Relaxed structures from a DFT study of these cases:
- bis(ethylbenzene)molybdenum adsorbed on amorphous InGaZnO4 with 6.9 OH per nm²
- the reaction Mo(PhEt)2 → Mo(PhEt)* + PhEt (Mo(PhEt)2 = bis(ethylbenzene)molybdenum) on amorphous InGaZnO4 with 6.9 OH per nm²
- the reaction Mo(PhEt)2 → MoC8H10(H)* + C8H10* (addition of the surface's O-H to its PhEt ligand and its Mo, with what it took from the surface in brackets, in which further bonds part too; Mo(PhEt)2 = bis(ethylbenzene)molybdenum) on amorphous InGaZnO4 with 6.9 OH per nm²

They can include metastable forms and reference structures, such as a clean host or a free molecule. Learned potentials proposed many of the starting structures, and made any amorphous part.

A slab (C8Ga12H24In12MoO55Zn12), relaxed in r2SCAN+rVV10 with the first 49 atoms held:
124
Lattice="10.829 0 0 0.3179 10.7511 0 0 0 35" pbc="T T F"
H 6.159 1.301 6.038
H 9.985 6.903 6
O 6.706 1.677 6.732
H 1.832 8.44 6.737
O 10.09 6.826 6.95
O 8.868 9.608 7.05
H 6.772 5.285 7.134
O 2.513 8.651 7.381
H 3.297 10.146 7.561
Zn 3.717 7.121 7.902
Zn 6.086 3.032 8.03
O 6.423 4.947 7.963
O 2.601 5.678 8.016
In 7.698 0.346 8.124
Zn 0.766 6.134 8.088
Ga 9.493 8.29 8.071
O 3.888 10.652 8.162
O 5.386 7.717 8.442
O 4.489 2.702 9.114
O 0.259 7.92 9.051
O 1.716 3.176 9.243
Zn 1.709 9.127 9.236
Ga 4.83 9.322 9.173
O 7.258 2.042 9.269
In 2.622 1.39 9.402
H 9.552 5.044 9.396
O 10.501 5.272 9.447
O 8.415 7.617 9.45
O 6.345 10.305 9.376
In 3.377 4.463 9.578
In 6.727 6.307 9.645
O 9.246 10.39 9.787
O 0.994 0.127 9.881
O 3.435 8.628 10.243
In 5.629 1.426 10.6
O 8.09 4.944 10.619
O 4.987 5.459 10.582
Ga 10.218 0.599 10.681
O 9.913 2.411 10.734
Zn 8.079 2.971 10.749
In 10.23 7.105 10.838
In 7.68 9.351 10.783
In 0.573 3.853 10.89
O 3.678 0.929 11.12
O 2.184 5.177 11.183
Zn 4.381 7.154 11.381
O 6.286 7.765 11.385
O 6.467 2.804 11.964
Zn 2.419 8.978 11.968
O 0.563 8.518 11.878
O 6.532 0.046 12.005
O 1.571 2.407 12.175
Zn 5.38 4.354 12.152
O 10.413 5.501 12.187
Ga 8.69 4.966 12.43
O 9.991 0.336 12.54
O 8.761 8.383 12.47
Ga 2.919 1.203 12.892
O 3.313 7.319 12.917
Ga 7.1 7.686 13.038
Ga 10.304 9.328 13.117
In 2.267 5.459 13.244
O 8.944 3.323 13.266
O 3.083 10.11 13.331
In 10.769 2.135 13.452
O 7.496 5.931 13.524
In 6.483 1.21 13.649
O 4.251 4.639 13.667
O 4.439 1.754 13.938
Zn 4.078 8.617 14.184
O 5.995 8.366 14.325
O 0.913 6.678 14.424
O 1.62 1.298 14.489
O 1.008 4.069 14.62
Ga 4.814 3.358 14.858
H 1.438 7.332 14.932
O 10.726 9.519 14.905
O 6.652 2.875 15.047
Ga 8.458 3.245 15.067
O 7.751 10.699 15.073
Zn 1.818 10.263 15.224
O 9.781 2.038 15.504
Ga 7.633 6.095 15.453
Ga 10.916 5.373 15.586
O 2.747 8.589 15.645
O 9.041 4.91 15.713
Ga 6.981 9.165 15.704
Zn 9.236 0.223 15.766
O 8.248 7.782 15.826
H 5.371 6.182 15.878
In 1.572 2.559 16.114
O 6.029 5.51 16.099
O 3.627 3.287 16.328
Zn 10.118 8.262 16.372
H 3.035 8.465 16.556
H 3.624 4.105 16.855
O 10.983 6.663 16.972
O 1.449 0.665 17.052
O 5.884 9.263 17.136
O 0.743 4.142 17.339
H 5.605 10.165 17.322
O 9.85 9.924 17.416
H 0.7 0.462 17.627
H 10.785 3.882 17.835
H 4.193 7.497 17.971
H 9.154 9.899 18.079
Mo 1.546 6.034 18.263
H 4.473 5.067 18.393
C 3.496 6.995 18.634
C 3.659 5.591 18.882
H 3.289 2.97 19.051
H 2.352 8.783 19.114
C 2.51 7.736 19.346
C 2.804 4.915 19.792
C 2.915 3.428 19.973
H 1.92 3.006 20.149
C 1.585 7.046 20.175
C 1.74 5.634 20.407
H 0.754 7.573 20.625
H 4.846 3.451 20.96
H 1.03 5.113 21.037
C 3.842 3.06 21.133
H 3.911 1.978 21.252
H 3.477 3.486 22.07

A slab (Ga12H14In12O55Zn12), relaxed in r2SCAN+rVV10 with the first 49 atoms held:
105
Lattice="10.829 0 0 0.3179 10.7511 0 0 0 35" pbc="T T F"
H 6.159 1.301 6.038
H 9.985 6.903 6
O 6.706 1.677 6.732
H 1.832 8.44 6.737
O 10.09 6.826 6.95
O 8.868 9.608 7.05
H 6.772 5.285 7.134
O 2.513 8.651 7.381
H 3.297 10.146 7.561
Zn 3.717 7.121 7.902
Zn 6.086 3.032 8.03
O 6.423 4.947 7.963
O 2.601 5.678 8.016
In 7.698 0.346 8.124
Zn 0.766 6.134 8.088
Ga 9.493 8.29 8.071
O 3.888 10.652 8.162
O 5.386 7.717 8.442
O 4.489 2.702 9.114
O 0.259 7.92 9.051
O 1.716 3.176 9.243
Zn 1.709 9.127 9.236
Ga 4.83 9.322 9.173
O 7.258 2.042 9.269
In 2.622 1.39 9.402
H 9.552 5.044 9.396
O 10.501 5.272 9.447
O 8.415 7.617 9.45
O 6.345 10.305 9.376
In 3.377 4.463 9.578
In 6.727 6.307 9.645
O 9.246 10.39 9.787
O 0.994 0.127 9.881
O 3.435 8.628 10.243
In 5.629 1.426 10.6
O 8.09 4.944 10.619
O 4.987 5.459 10.582
Ga 10.218 0.599 10.681
O 9.913 2.411 10.734
Zn 8.079 2.971 10.749
In 10.23 7.105 10.838
In 7.68 9.351 10.783
In 0.573 3.853 10.89
O 3.678 0.929 11.12
O 2.184 5.177 11.183
Zn 4.381 7.154 11.381
O 6.286 7.765 11.385
O 6.467 2.804 11.964
Zn 2.419 8.978 11.968
O 0.562 8.498 11.881
O 6.561 0.068 11.977
O 1.563 2.401 12.156
Zn 5.389 4.347 12.156
O 10.419 5.526 12.189
Ga 8.704 4.963 12.448
O 8.767 8.372 12.437
O 10.011 0.334 12.526
Ga 2.902 1.209 12.905
O 3.283 7.312 12.881
Ga 7.115 7.668 13.051
Ga 10.309 9.335 13.115
O 8.924 3.299 13.204
In 2.251 5.426 13.282
O 3.078 10.12 13.288
In 10.78 2.165 13.477
O 7.473 5.904 13.488
O 4.242 4.632 13.636
In 6.435 1.181 13.65
O 4.427 1.792 13.9
O 5.934 8.415 14.206
Zn 4.028 8.621 14.154
O 1.626 1.266 14.482
O 0.884 4.021 14.593
O 1.308 6.527 14.785
Ga 4.856 3.396 14.858
O 10.705 9.479 14.898
O 6.653 2.826 15.008
Ga 8.456 3.212 15.028
O 7.684 10.663 15.041
H 1.782 7.246 15.246
Zn 1.765 10.238 15.274
O 9.729 1.952 15.414
Ga 7.639 6.02 15.469
Ga 6.866 9.147 15.65
Zn 9.172 0.172 15.737
O 8.989 4.822 15.694
O 8.104 7.767 15.7
O 2.877 8.682 15.73
H 5.332 6.097 15.821
Ga 0.186 5.348 15.872
O 5.971 5.386 15.955
In 1.572 2.532 16.1
O 3.664 3.227 16.293
Zn 10.024 8.204 16.407
H 3.4 8.8 16.534
H 3.722 3.951 16.928
O 1.402 0.638 17.025
O 5.644 9.292 16.973
O 10.582 6.614 17.061
O 0.971 4.153 17.236
H 5.581 10.185 17.323
O 9.716 9.907 17.369
H 0.699 0.447 17.656
H 0.558 4.236 18.099
H 9.05 9.899 18.059

A slab (C16Ga12H34In12MoO55Zn12), relaxed in r2SCAN+rVV10 with the first 49 atoms held:
142
Lattice="10.829 0 0 0.3179 10.7511 0 0 0 35" pbc="T T F"
H 6.159 1.301 6.038
H 9.985 6.903 6
O 6.706 1.677 6.732
H 1.831 8.44 6.737
O 10.09 6.826 6.95
O 8.868 9.608 7.05
H 6.772 5.285 7.134
O 2.513 8.651 7.381
H 3.297 10.146 7.561
Zn 3.717 7.121 7.902
Zn 6.086 3.032 8.03
O 6.423 4.947 7.963
O 2.601 5.678 8.016
In 7.698 0.346 8.124
Zn 0.766 6.134 8.088
Ga 9.493 8.29 8.071
O 3.888 10.652 8.162
O 5.386 7.717 8.442
O 4.489 2.702 9.114
O 0.259 7.92 9.051
O 1.716 3.176 9.243
Zn 1.709 9.127 9.236
Ga 4.83 9.322 9.173
O 7.258 2.042 9.269
In 2.622 1.39 9.402
H 9.552 5.044 9.396
O 10.501 5.272 9.447
O 6.345 10.305 9.376
O 8.415 7.617 9.45
In 3.377 4.463 9.578
In 6.727 6.307 9.645
O 9.246 10.389 9.787
O 0.994 0.127 9.881
O 3.435 8.629 10.243
In 5.629 1.426 10.6
O 8.09 4.944 10.619
O 4.987 5.459 10.582
Ga 10.218 0.599 10.681
O 9.913 2.411 10.734
Zn 8.079 2.971 10.749
In 10.23 7.105 10.838
In 7.68 9.351 10.783
In 0.573 3.853 10.89
O 3.678 0.929 11.12
O 2.184 5.177 11.183
Zn 4.381 7.154 11.381
O 6.287 7.765 11.385
O 6.467 2.804 11.964
Zn 2.419 8.977 11.968
O 0.558 8.506 11.918
O 6.557 0.056 11.994
O 1.571 2.434 12.208
O 10.423 5.553 12.231
Zn 5.72 4.58 12.281
Ga 8.697 4.999 12.419
O 9.931 0.354 12.516
O 8.738 8.33 12.516
Ga 2.923 1.207 12.881
O 3.268 7.287 12.948
Ga 7.078 7.531 13.063
Ga 10.254 9.35 13.088
In 2.452 5.325 13.206
O 7.211 5.711 13.244
O 8.97 3.359 13.265
In 10.736 2.109 13.441
O 3.019 10.12 13.364
In 6.547 1.251 13.613
O 4.362 4.599 13.704
O 4.455 1.65 13.934
Zn 4.072 8.588 14.197
O 6.002 8.38 14.277
O 1.613 1.408 14.539
O 1.207 4.321 14.621
Ga 4.767 3.234 14.836
O 10.762 9.694 14.83
Ga 8.402 3.407 15.038
O 6.632 2.907 15.077
O 7.744 10.74 15.103
Zn 1.883 10.312 15.181
O 9.764 2.174 15.486
Zn 9.221 0.349 15.727
O 9.063 5.055 15.662
Ga 6.93 9.196 15.654
Ga 10.936 5.197 15.766
H 1.428 7.351 15.793
O 2.831 8.633 15.762
O 0.52 6.996 15.93
O 8.281 7.938 16.002
In 1.483 2.594 16.221
Zn 10.138 8.462 16.243
O 3.632 3.188 16.357
H 3.378 8.787 16.546
Ga 8.091 6.266 16.707
H 3.828 3.907 16.97
O 5.686 9.237 16.987
O 1.476 0.657 17.101
O 6.417 5.7 17.053
H 5.827 6.464 17.052
O 0.546 4.203 17.31
H 5.575 10.112 17.371
O 10.02 10.057 17.385
H 0.647 0.377 17.519
H 2.072 6.375 17.814
H 9.984 1.785 17.872
H 8.018 3.314 18.031
O 9.413 6.322 18.141
H 9.351 10.004 18.074
H 1.407 8.711 18.279
C 8.814 3.305 18.78
C 1.777 6.663 18.814
C 9.666 2.069 18.873
Mo 10.24 4.905 18.905
C 1.417 7.98 19.082
H 6.909 5.185 19.222
H 9.111 1.207 19.282
H 0.955 1.842 19.558
H 2.159 4.71 19.644
C 10.861 2.386 19.73
H 0.765 10.384 19.75
C 1.776 5.708 19.838
C 8.586 4.094 19.967
C 7.333 4.894 20.185
H 6.031 3.176 20.421
C 1.083 8.382 20.371
H 9.346 9.429 20.372
H 7.571 5.817 20.727
C 0.641 9.788 20.655
C 10.788 3.277 20.757
C 9.669 4.166 20.912
C 6.298 4.083 20.968
H 5.388 4.667 21.121
C 1.491 6.126 21.149
C 10.016 9.853 21.125
H 9.397 0.133 21.318
H 0.819 3.418 21.402
C 1.145 7.437 21.405
H 1.287 10.231 21.421
H 9.596 4.808 21.781
H 6.683 3.784 21.945
H 1.543 5.416 21.966
H 9.871 9.282 22.044
H 0.915 7.743 22.421

A slab (C16Ga12H34In12MoO55Zn12, net moment 2 μB), relaxed in r2SCAN+rVV10 with the first 49 atoms held:
142
Lattice="10.829 0 0 0.3179 10.7511 0 0 0 35" pbc="T T F"
H 6.159 1.301 6.038
H 9.985 6.903 6
O 6.706 1.677 6.732
H 1.831 8.44 6.737
O 10.09 6.826 6.95
O 8.868 9.608 7.05
H 6.772 5.285 7.134
O 2.513 8.651 7.381
H 3.297 10.146 7.561
Zn 3.717 7.121 7.902
Zn 6.086 3.032 8.03
O 6.423 4.947 7.963
O 2.601 5.678 8.016
In 7.698 0.346 8.124
Zn 0.766 6.134 8.088
Ga 9.493 8.29 8.071
O 3.888 10.652 8.162
O 5.386 7.717 8.442
O 4.489 2.702 9.114
O 0.259 7.92 9.051
O 1.716 3.176 9.243
Zn 1.709 9.127 9.236
Ga 4.83 9.322 9.173
O 7.258 2.042 9.269
In 2.622 1.39 9.402
H 9.552 5.044 9.396
O 10.501 5.272 9.447
O 6.345 10.305 9.376
O 8.415 7.617 9.45
In 3.377 4.463 9.578
In 6.727 6.307 9.645
O 9.246 10.389 9.787
O 0.994 0.127 9.881
O 3.435 8.629 10.243
In 5.629 1.426 10.6
O 8.09 4.944 10.619
O 4.987 5.459 10.582
Ga 10.218 0.599 10.681
O 9.913 2.411 10.734
Zn 8.079 2.971 10.749
In 10.23 7.105 10.838
In 7.68 9.351 10.783
In 0.573 3.853 10.89
O 3.678 0.929 11.12
O 2.184 5.177 11.183
Zn 4.381 7.154 11.381
O 6.287 7.765 11.385
O 6.467 2.804 11.964
Zn 2.419 8.977 11.968
O 0.56 8.499 11.926
O 6.566 0.063 11.992
O 1.561 2.411 12.186
O 10.416 5.55 12.226
Zn 5.724 4.58 12.278
Ga 8.694 4.994 12.423
O 9.935 0.347 12.516
O 8.743 8.331 12.505
Ga 2.917 1.207 12.878
O 3.272 7.291 12.947
Ga 7.086 7.536 13.065
Ga 10.258 9.347 13.102
In 2.458 5.335 13.202
O 7.206 5.714 13.235
O 8.963 3.346 13.258
In 10.734 2.108 13.438
O 3.011 10.124 13.358
In 6.544 1.248 13.618
O 4.363 4.599 13.695
O 4.454 1.652 13.927
O 6.003 8.423 14.242
Zn 4.078 8.604 14.191
O 1.614 1.413 14.529
O 1.183 4.31 14.552
Ga 4.764 3.235 14.828
O 10.753 9.698 14.844
Ga 8.405 3.399 15.037
O 7.418 0.008 15.124
O 6.629 2.915 15.068
Zn 1.87 10.318 15.191
O 9.764 2.171 15.492
O 9.062 5.056 15.607
Ga 6.949 9.186 15.637
Ga 10.937 5.219 15.698
H 1.47 7.354 15.746
O 2.844 8.647 15.745
Zn 9.222 0.346 15.759
O 0.555 7.005 15.837
O 8.308 7.922 15.866
In 1.47 2.597 16.208
O 3.613 3.205 16.332
Zn 10.15 8.434 16.273
H 3.376 8.78 16.543
Ga 8.115 6.284 16.676
H 3.787 3.928 16.946
O 5.731 9.115 16.993
O 1.472 0.664 17.074
O 6.448 5.759 17.1
O 0.6 4.241 17.24
H 5.911 6.553 17.233
O 10.015 10.044 17.4
H 5.687 9.911 17.529
H 0.683 0.381 17.559
H 2.992 6.413 17.573
O 9.478 6.411 17.979
H 1.502 8.311 18.077
H 9.385 9.99 18.125
H 10.071 1.728 18.24
H 8.04 3.199 18.431
C 2.754 6.647 18.606
Mo 10.305 4.954 18.79
C 1.907 7.714 18.888
C 8.92 3.331 19.059
C 9.868 2.166 19.22
H 3.988 5.085 19.431
H 7.029 5.217 19.411
H 1.252 2.21 19.579
C 3.308 5.903 19.643
H 9.708 8.237 19.748
H 0.744 9.936 19.678
H 9.444 1.355 19.838
C 0.316 2.704 19.82
C 8.795 4.267 20.152
C 1.596 8.059 20.204
C 7.536 5.062 20.368
C 0.673 9.21 20.493
C 10.047 8.762 20.644
C 0.314 3.734 20.725
H 7.784 6.053 20.761
H 9.39 9.617 20.826
H 6.306 3.366 20.938
C 9.97 4.531 20.933
C 2.998 6.232 20.958
H 1.236 4.049 21.198
C 2.149 7.297 21.234
C 6.596 4.341 21.337
H 0.997 9.719 21.406
H 5.69 4.927 21.5
H 9.938 8.073 21.485
H 9.968 5.306 21.689
H 3.427 5.662 21.775
H 7.075 4.176 22.304
H 1.924 7.555 22.265

A slab (C16Ga12H34In12MoO55Zn12, net moment 2 μB), relaxed in r2SCAN+rVV10 with the first 49 atoms held:
142
Lattice="10.829 0 0 0.3179 10.7511 0 0 0 35" pbc="T T F"
H 6.159 1.301 6.038
H 9.985 6.903 6
O 6.706 1.677 6.732
H 1.832 8.44 6.737
O 10.09 6.826 6.95
O 8.868 9.608 7.05
H 6.772 5.285 7.134
O 2.513 8.651 7.381
H 3.297 10.146 7.561
Zn 3.717 7.121 7.902
Zn 6.086 3.032 8.03
O 6.423 4.947 7.963
O 2.601 5.678 8.016
In 7.698 0.346 8.124
Zn 0.766 6.134 8.088
Ga 9.493 8.29 8.071
O 3.888 10.652 8.162
O 5.386 7.717 8.442
O 4.489 2.702 9.114
O 0.259 7.92 9.051
O 1.716 3.176 9.243
Zn 1.709 9.127 9.236
Ga 4.83 9.322 9.173
O 7.258 2.042 9.269
In 2.622 1.39 9.402
H 9.552 5.044 9.396
O 10.501 5.272 9.447
O 8.415 7.617 9.45
O 6.345 10.305 9.376
In 3.377 4.463 9.578
In 6.727 6.307 9.645
O 9.246 10.39 9.787
O 0.994 0.127 9.881
O 3.435 8.628 10.243
In 5.629 1.426 10.6
O 8.09 4.944 10.619
O 4.987 5.459 10.582
Ga 10.218 0.599 10.681
O 9.913 2.411 10.734
Zn 8.079 2.971 10.749
In 10.23 7.105 10.838
In 7.68 9.351 10.783
In 0.573 3.853 10.89
O 3.678 0.929 11.12
O 2.184 5.177 11.183
Zn 4.381 7.154 11.381
O 6.286 7.765 11.385
O 6.467 2.804 11.964
Zn 2.419 8.978 11.968
O 0.565 8.503 11.887
O 6.576 0.071 11.973
O 1.534 2.314 12.086
O 10.389 5.538 12.205
Zn 5.673 4.575 12.292
Ga 8.672 4.975 12.436
O 8.763 8.327 12.446
O 9.967 0.34 12.526
Ga 2.894 1.198 12.865
O 3.311 7.327 12.912
Ga 7.115 7.549 13.086
Ga 10.279 9.335 13.092
O 8.901 3.285 13.183
O 7.175 5.72 13.211
In 2.309 5.442 13.257
O 3.032 10.121 13.328
In 10.766 2.177 13.437
In 6.538 1.257 13.596
O 4.257 4.608 13.658
O 4.451 1.647 13.885
Zn 4.11 8.639 14.145
O 6.017 8.488 14.226
O 0.96 4.064 14.385
O 1.646 1.382 14.493
O 1.208 6.638 14.739
Ga 4.719 3.241 14.765
O 10.805 9.619 14.842
O 7.458 0.032 15.043
O 6.593 2.935 15.016
Ga 8.391 3.342 14.983
H 1.753 7.324 15.185
Zn 1.875 10.337 15.192
O 9.741 2.125 15.445
O 8.427 7.884 15.427
O 9.105 4.957 15.456
Ga 0.182 5.3 15.605
Ga 7.095 9.169 15.574
O 2.861 8.697 15.674
Zn 9.249 0.318 15.754
In 1.453 2.625 16.134
Zn 10.252 8.398 16.24
O 3.608 3.203 16.277
Ga 8.431 6.347 16.466
H 3.185 8.621 16.579
H 3.674 3.994 16.824
O 1.358 0.711 17.029
O 10.274 6.627 17
O 0.888 4.372 17.092
O 6.434 8.984 17.253
O 6.962 6.057 17.432
O 9.893 9.997 17.372
H 2.274 6.499 17.496
H 0.601 0.493 17.588
H 6.51 6.908 17.553
H 5.848 9.676 17.569
H 9.151 9.89 17.976
C 2.809 7.018 18.287
H 1.44 8.675 18.323
H 4.362 5.521 18.441
Mo 0.189 5.401 18.738
C 2.358 8.26 18.731
C 3.987 6.475 18.793
H 2.464 0.301 19.305
H 8.305 7.626 19.316
H 8.169 5.183 19.357
C 3.076 8.984 19.687
H 0.492 10.163 19.722
C 9.159 5.136 19.803
C 4.703 7.179 19.751
H 9.26 2.985 19.869
H 9.684 8.487 20.006
H 5.628 6.77 20.14
C 2.623 10.35 20.132
C 8.974 7.672 20.184
C 4.249 8.418 20.192
H 0.92 3.003 20.271
C 0.33 3.912 20.306
C 9.717 6.37 20.302
C 9.643 3.836 20.438
C 1.156 10.417 20.551
C 0.959 5.111 20.776
C 0.201 6.32 20.819
H 0.576 0.671 20.885
H 4.82 8.963 20.936
H 2.015 5.145 21.019
H 3.259 10.68 20.956
H 0.702 7.247 21.078
H 7.576 8.899 21.316
C 8.15 7.978 21.436
H 0.947 9.726 21.372
H 9.302 3.721 21.48
H 7.454 7.164 21.65
H 8.799 8.091 22.307

A slab (C8Ga12H24In12MoO55Zn12), relaxed in r2SCAN+rVV10 with the first 49 atoms held:
124
Lattice="10.829 0 0 0.3179 10.7511 0 0 0 35" pbc="T T F"
H 6.159 1.301 6.038
H 9.985 6.903 6
O 6.706 1.677 6.732
H 1.832 8.44 6.737
O 10.09 6.826 6.95
O 8.868 9.608 7.05
H 6.772 5.285 7.134
O 2.513 8.651 7.381
H 3.297 10.146 7.561
Zn 3.717 7.121 7.902
Zn 6.086 3.032 8.03
O 6.423 4.947 7.963
O 2.601 5.678 8.016
In 7.698 0.346 8.124
Zn 0.766 6.134 8.088
Ga 9.493 8.29 8.071
O 3.888 10.652 8.162
O 5.386 7.717 8.442
O 4.489 2.702 9.114
O 0.259 7.92 9.051
O 1.716 3.176 9.243
Zn 1.709 9.127 9.236
Ga 4.83 9.322 9.173
O 7.258 2.042 9.269
In 2.622 1.39 9.402
H 9.552 5.044 9.396
O 10.501 5.272 9.447
O 8.415 7.617 9.45
O 6.345 10.305 9.376
In 3.377 4.463 9.578
In 6.727 6.307 9.645
O 9.246 10.39 9.787
O 0.994 0.127 9.881
O 3.435 8.628 10.243
In 5.629 1.426 10.6
O 8.09 4.944 10.619
O 4.987 5.459 10.582
Ga 10.218 0.599 10.681
O 9.913 2.411 10.734
Zn 8.079 2.971 10.749
In 10.23 7.105 10.838
In 7.68 9.351 10.783
In 0.573 3.853 10.89
O 3.678 0.929 11.12
O 2.184 5.177 11.183
Zn 4.381 7.154 11.381
O 6.286 7.765 11.385
O 6.467 2.804 11.964
Zn 2.419 8.978 11.968
O 0.563 8.51 11.881
O 6.573 0.073 11.964
O 1.55 2.357 12.122
O 10.4 5.536 12.209
Zn 5.671 4.573 12.28
Ga 8.676 4.987 12.434
O 8.766 8.32 12.435
O 9.97 0.342 12.526
Ga 2.904 1.19 12.874
O 3.285 7.307 12.903
Ga 7.122 7.558 13.094
Ga 10.27 9.334 13.083
O 8.918 3.305 13.192
O 7.171 5.72 13.208
In 2.312 5.422 13.273
O 3.045 10.104 13.331
In 10.756 2.172 13.434
In 6.537 1.262 13.585
O 4.297 4.645 13.694
O 4.446 1.686 13.9
O 5.962 8.479 14.185
Zn 4.065 8.599 14.163
O 1.611 1.302 14.461
O 1.005 4.042 14.496
Ga 4.785 3.275 14.797
O 1.2 6.593 14.774
O 10.754 9.568 14.849
O 6.642 2.894 15.015
Ga 8.424 3.39 14.995
O 7.793 10.743 14.966
Zn 1.832 10.258 15.185
H 5.958 5.818 15.281
H 1.712 7.272 15.263
O 8.255 7.809 15.397
O 9.751 2.138 15.454
O 9.129 5.024 15.489
Ga 7.006 9.189 15.54
Zn 9.226 0.337 15.722
Ga 0.165 5.302 15.673
O 2.85 8.652 15.725
In 1.529 2.547 16.081
O 6.216 5.627 16.194
Zn 9.992 8.382 16.199
O 3.634 3.202 16.291
Ga 7.93 6.23 16.449
H 3.284 8.705 16.583
H 3.721 3.989 16.841
O 1.39 0.662 17.02
O 10.611 6.745 17.1
O 6.154 9.345 17.135
O 0.859 4.235 17.157
O 9.759 10.006 17.345
H 5.892 10.259 17.279
H 0.634 0.454 17.584
H 0.237 4.209 17.898
H 8.983 9.929 17.911
Mo 9.426 6.551 18.533
H 6.357 6.201 18.711
H 7.695 4.145 19.14
C 7.252 6.264 19.317
H 7.203 8.42 19.382
C 8.027 5.096 19.535
C 7.743 7.534 19.686
H 9.873 3.185 19.792
C 9.254 5.164 20.262
C 8.962 7.624 20.417
C 10.025 3.919 20.591
H 0.266 4.146 20.621
H 9.36 8.588 20.702
C 9.653 6.433 20.769
H 10.632 6.513 21.229
H 8.527 3.064 21.91
C 9.588 3.317 21.928
H 10.153 2.41 22.15
H 9.749 4.026 22.742

A slab (C8Ga12H24In12MoO55Zn12), relaxed in r2SCAN+rVV10 with the first 49 atoms held:
124
Lattice="10.829 0 0 0.3179 10.7511 0 0 0 35" pbc="T T F"
H 6.159 1.301 6.038
H 9.985 6.903 6
O 6.706 1.677 6.732
H 1.832 8.44 6.737
O 10.09 6.826 6.95
O 8.868 9.608 7.05
H 6.772 5.285 7.134
O 2.513 8.651 7.381
H 3.297 10.146 7.561
Zn 3.717 7.121 7.902
Zn 6.086 3.032 8.03
O 6.423 4.947 7.963
O 2.601 5.678 8.016
In 7.698 0.346 8.124
Zn 0.766 6.134 8.088
Ga 9.493 8.29 8.071
O 3.888 10.652 8.162
O 5.386 7.717 8.442
O 4.489 2.702 9.114
O 0.259 7.92 9.051
O 1.716 3.176 9.243
Zn 1.709 9.127 9.236
Ga 4.83 9.322 9.173
O 7.258 2.042 9.269
In 2.622 1.39 9.402
H 9.552 5.044 9.396
O 10.501 5.272 9.447
O 8.415 7.617 9.45
O 6.345 10.305 9.376
In 3.377 4.463 9.578
In 6.727 6.307 9.645
O 9.246 10.39 9.787
O 0.994 0.127 9.881
O 3.435 8.628 10.243
In 5.629 1.426 10.6
O 8.09 4.944 10.619
O 4.987 5.459 10.582
Ga 10.218 0.599 10.681
O 9.913 2.411 10.734
Zn 8.079 2.971 10.749
In 10.23 7.105 10.838
In 7.68 9.351 10.783
In 0.573 3.853 10.89
O 3.678 0.929 11.12
O 2.184 5.177 11.183
Zn 4.381 7.154 11.381
O 6.286 7.765 11.385
O 6.467 2.804 11.964
Zn 2.419 8.978 11.968
O 0.563 8.508 11.885
O 6.572 0.072 11.964
O 1.55 2.354 12.12
O 10.399 5.535 12.209
Zn 5.671 4.573 12.277
Ga 8.676 4.986 12.436
O 8.765 8.321 12.438
O 9.971 0.34 12.526
Ga 2.904 1.19 12.873
O 3.287 7.307 12.904
Ga 7.121 7.562 13.093
Ga 10.27 9.333 13.088
O 8.915 3.298 13.185
O 7.169 5.723 13.205
In 2.311 5.424 13.272
O 3.044 10.104 13.331
In 10.757 2.171 13.431
In 6.535 1.262 13.584
O 4.297 4.646 13.691
O 4.445 1.687 13.9
O 5.963 8.483 14.187
Zn 4.065 8.6 14.164
O 1.611 1.303 14.461
O 1.005 4.045 14.489
Ga 4.784 3.277 14.796
O 1.192 6.601 14.767
O 10.749 9.571 14.856
O 6.641 2.894 15.017
Ga 8.425 3.384 14.989
O 7.79 10.749 14.97
H 5.948 5.811 15.23
Zn 1.828 10.26 15.185
H 1.706 7.277 15.257
O 8.256 7.816 15.401
O 9.752 2.138 15.455
O 9.127 5.029 15.452
Ga 7.005 9.195 15.544
Zn 9.222 0.338 15.732
Ga 0.161 5.307 15.663
O 2.846 8.652 15.722
In 1.527 2.551 16.078
O 6.204 5.626 16.145
Zn 9.993 8.383 16.212
O 3.636 3.206 16.292
Ga 7.919 6.226 16.41
H 3.273 8.697 16.584
H 3.708 4.005 16.829
O 1.387 0.665 17.017
O 0.859 4.243 17.145
O 10.588 6.749 17.1
O 6.171 9.333 17.148
H 5.883 10.24 17.297
O 9.733 10.002 17.353
H 0.645 0.459 17.598
H 7.127 3.645 17.675
H 0.238 4.237 17.892
H 8.952 9.931 17.914
H 8.645 2.912 18.191
Mo 9.41 6.372 18.514
C 7.737 3.41 18.554
H 6.375 5.785 18.578
H 6.702 1.543 18.934
C 8.118 4.691 19.241
C 7.26 5.828 19.202
C 6.959 2.461 19.467
H 7.05 7.948 19.564
H 6.031 2.924 19.809
C 7.647 7.067 19.756
C 9.297 4.772 20.047
H 9.936 3.904 20.15
H 7.544 2.192 20.349
C 8.846 7.152 20.518
C 9.61 5.976 20.73
H 9.159 8.093 20.948
H 10.565 6.055 21.235
